DFT results

rhombohedral ordered Sc0.8Ga0.2N (space group R3m) by r2SCAN meta-GGA -> calculated minimum vertical band gap 2.824 eV
monoclinic ordered HfBr1.5Cl1.5 (space group Cm), (001) plane strained biaxially by +2%, remaining dimensions unchanged by PBE+D3(BJ) -> calculated VBM–CBM gap 0.00 eV
rhombohedral ordered Hf0.8Zr0.2C (space group R-3m), biaxially strained by -1.5% in the (0001) plane by DFT (PBEsol) -> volume 12.1 Å3/atom
orthorhombic PdPtGeSi (space group Pmn21) by PET-OMAD-S (machine-learned potential) -> volume 15.3 Å3/atom
tetragonal GeSb2Se4 (space group I-4m2) by DFT (PBE) -> unit-cell edge length a 5.733 Å, cell parameter along the c axis 11.34 Å, ρ 5.631 g cm⁻³, avg. NN distance r_NN 2.840 Å
Ag6GeWS8 (space group Pm) by r2SCAN+rVV10 -> electron effective mass m* 0.96 m_e
cubic AlCo4SiO8 (space group F-43m), under uniaxial strain of -1.2% in the [111] direction by DFT (PBE) -> magnetic moment per atom 0.93 μ_B/atom
ZrSeTe, 2D sheet by r2SCAN meta-GGA -> mean 2D Young's modulus 61.39 N/m
B2 FeRh (space group Pm-3m) by DFT (PBEsol) -> magnetic moment per atom 2.10 μ_B/atom [experiment: saturation moment per atom = 1.85 μB (CsCl-type, polycrystal, 52.0 at.% Rh; high-temperature ferromagnetic phase, extrapolated to 0 K, magnetization)]
Cs2SnGeCl6 (space group P4/mmm) by PBEsol+D3(BJ) (remark: doubtful: it includes the strain energy of another functional's geometry) -> formation energy from the elements -1.55 eV per atom
B2 AlPd (space group Pm-3m), pressure: 10 GPa by DFT (PBEsol) -> volume 13.5 Å3/atom
tetragonal PtFe2Ru (space group P4/mmm), uniaxial [110] strain of +1.6%, laterally clamped by DFT (PBEsol) -> avg. NN distance r_NN 2.599 Å, shortest Ru–neighbor distance in the first coordination shell 2.599 Å, maximum distance from Ru to its first-shell neighbors 2.746 Å